DFT results

Crystal	Symmetry	Functional	Compression modulus [GPa]
Cd₂Hg₂SSeTe₂	Amm2	PET-OMAD-S (machine-learned potential)	46